First-principles data

At the SevenNet-0 (machine-learned potential) level, trigonal CaTiTeO6 [P312, No. 149] shows a volume of 13.3 Å³ per atom.